Simulation summary

compound	system	theory	mean distance from C to 3 Ge neighbours (for the defect's C, 64-site cell, one k-point) [Å]
alpha-germanium	Bi_Ge-C_Ge, experimental lattice constants, q = +1, C_3v point group	RPBE	2.075